Crystal  Space group  System  Theory  Remark  Result
elemental ruthenium  P6$_3$/mmc  randomly distributed substitutional Mo on Ru sites, 6.2 defects per 100 lattice sites, static lattice, directionally averaged  LDA + Kubo-Greenwood on PBEsol geometries  -  electrical resistivity in the T → 0 limit 7.0 micro-ohm cm; ratio of residual resistivity ρ$_0$ to defect content 1.1 μΩ cm per % of sites
hydroxylated ($\bar{1}$11) facet of m-HfO$_2$ bearing 2.3 terminal and 2.3 bridging OH groups plus 2.3 adsorbed H$_2$O per nm²  -  surface O atom (bonded to 2 H and Hf; donating an H bond to F; 0.2 Å above the adsorbate-free surface's top heavy atom) beside reacted HF (split into F (on Hf) and H (on O)), 0.76 nm⁻² coverage  r2SCAN on r2SCAN+rVV10 geometries  other products may be lower  O Bader charge (ground state) -1.33 e; final-state Bader charge of O, including the core-hole charge -1.04 e
β-Si3N4(0001) with 6.0 NH2 and 6.0 NH per nm²  -  C atom (in C4H10O2Sb; bonded to 2 H, O and C; one of 2 alike) of the adsorbed product of the step N-H* + Sb(OEt)3 → N-Sb(OEt)2* + EtOH, coverage 0.67 per nm²  PBEsol ΔSCF on r2SCAN+rVV10 geometries  not checked against measurements; the product may have lower forms; less sure, as electrons probably drifted into a level that the hole pulls down  core-level C 1s binding-energy shift (relative to C bonded to 2 H, O and C in gaseous Sb(OEt)3) -1.76 eV
Al(CH$_3$)$_2$_ad on the Al$_3$Sc(111) facet terminated by both Al and Sc and already bearing CH$_3$ at a surface density of 8.6 nm⁻²  -  simulation cell of 1.16 nm² in the surface plane  RPBE//rev-vdW-DF2  the same calculation in rev-vdW-DF2 missed its lab check on clean surfaces  reaction energy of formation from solid aluminum, gaseous CH$_4$ and gaseous H$_2$ 2.51 eV; change in adsorption energy relative to the clean surface (positive = weaker binding) 1.60 eV
reaction AlCl3* + NiCl2* → AlCl4* + NiCl* on the Al-terminated Ni2Al3(10-11) surface  -  -  optB88-vdW//rev-vdW-DF2  the same calculation in rev-vdW-DF2 missed its lab check  activation barrier with respect to the separately adsorbed reactants 1.11 eV
monoclinic (P21/c) Hf$_{0.5}$Zr$_{0.5}$O$_2$ where Al occupies 6.25% of the cation sites and H occupies 3.12% of the anion sites  -  stress-free, Hf$_{15}$Zr$_{15}$Al$_2$O$_{62}$H$_2$ SQS supercell, one configuration  r2SCAN+rVV10  -  average Bader charge of Al 2.59 e; average Bader charge of Hf 2.71 e; average Bader charge of Zr 2.67 e; average Bader charge of O -1.37 e; average Bader charge of H -0.60 e
bare Ta(110)  -  ordered monolayer of the alcohol C12H26O (R-OH → RO* + ½ H2, R = dodecyl), 5.21 molecules per nm², 2 per cell  optB88-vdW on rev-vdW-DF2 geometries  not checked against measurements; noisy by about 0.05 eV  substrate workfunction (WF) before SAM deposition 4.99 eV
alpha-cristobalite SiO$_2$ (101) surface, single silanol coverage 4.9 /nm²  -  reaction O-Si(OEt)3* + O3 → O-Si(OEt)2(OCHMe-OOOH)* (oxidant's insertion; following O-H* + Si(OEt)4 → O-Si(OEt)3* + EtOH; the grafted Si is bonded to one O of the surface), 1.63 nm² slab cell  HSE06-D3(BJ)//r2SCAN+rVV10  not checked against measurements  pre-reaction adsorption energy, negative when bound -0.24 eV; reaction energy ΔE, separated reactants → product -2.54 eV